Simulation summary

When Tl3AmS3 [P21/m] is calculated with r²SCAN+rVV10, the resistivity times mean free path along worst axis is 458 ×10⁻¹⁶ Ω m² and the spin polarisation of current is 100 %. We ran r²SCAN on MnGaGe [I4/mmm] and found that its resistivity times mean free path along worst axis is 13.6 ×10⁻¹⁶ Ω m² and its spin polarisation of current is 27 %. We ran r²SCAN on HfTaNi4 [#74] and found that its resistivity times mean free path along worst axis is 29.6 ×10⁻¹⁶ Ω m². We ran r²SCAN on MnFe2InC [#12] and found that its resistivity times mean free path along worst axis is 24.3 ×10⁻¹⁶ Ω m². When TiCrSb [#62] is calculated with r²SCAN, the resistivity times mean free path along worst axis is 199 ×10⁻¹⁶ Ω m². We ran r²SCAN on Y2Zn2In3 [#63] and found that its resistivity times mean free path along worst axis is 56.6 ×10⁻¹⁶ Ω m². We ran r²SCAN on Ti4PtIn [#12] and found that its resistivity times mean free path along worst axis is 32.2 ×10⁻¹⁶ Ω m². We ran r²SCAN on Ta2NbP [Cmcm] and found that its resistivity times mean free path along worst axis is 16.8 ×10⁻¹⁶ Ω m². When La2MnPd4Ge3 [#115] is calculated with r²SCAN, the resistivity times mean free path along worst axis is 61.6 ×10⁻¹⁶ Ω m². When Sr2RhAuAl4 [#38] is calculated with r²SCAN, the resistivity times mean free path along worst axis is 24.0 ×10⁻¹⁶ Ω m². When CuInGa5 [#123] is calculated with r²SCAN, the resistivity times mean free path along worst axis is 8.67 ×10⁻¹⁶ Ω m². We ran r²SCAN on SrLa2MgRh [#123] and found that its resistivity times mean free path along worst axis is 36.0 ×10⁻¹⁶ Ω m². We ran r²SCAN on Y4GeAs2S [P2/m] and found that its resistivity times mean free path along worst axis is 89.0 ×10⁻¹⁶ Ω m². When TiTa2Pt [#131] is calculated with r²SCAN, the resistivity times mean free path along worst axis is 21.7 ×10⁻¹⁶ Ω m². When Mn5Si3 [#107] is calculated with r²SCAN, the resistivity times mean free path along worst axis is 39.9 ×10⁻¹⁶ Ω m². When W4Mn3 [#191] is calculated with r²SCAN, the resistivity times mean free path along worst axis is 24.0 ×10⁻¹⁶ Ω m². We ran r²SCAN on YFe2Si3 [#63] and found that its resistivity times mean free path along worst axis is 26.7 ×10⁻¹⁶ Ω m². When Sc2Mg [I4/mmm] is calculated with r²SCAN, the resistivity times mean free path along worst axis is 28.3 ×10⁻¹⁶ Ω m² and the spin polarisation of current is -25 %. We ran r²SCAN on Co4MnS8 [#12] and found that its resistivity times mean free path along worst axis is 42.1 ×10⁻¹⁶ Ω m² and its spin polarisation of current is 58 %. When PtTi4S8 [#12] is calculated with r²SCAN, the resistivity times mean free path along worst axis is 67.1 ×10⁻¹⁶ Ω m². We ran r²SCAN on Mn2RhSe4 [#8] and found that its resistivity times mean free path along worst axis is 51.7 ×10⁻¹⁶ Ω m². We ran r²SCAN on Y2Ni2Pt [#71] and found that its resistivity times mean free path along worst axis is 15.2 ×10⁻¹⁶ Ω m². When Y2CoIr4Si3 [#115] is calculated with r²SCAN, the resistivity times mean free path along worst axis is 37.6 ×10⁻¹⁶ Ω m² and the spin polarisation of current is 31 %. When Co3O5F [#31] is calculated with r²SCAN+U, the resistivity times mean free path along worst axis is 178 ×10⁻¹⁶ Ω m² and the spin polarisation of current is -100 %.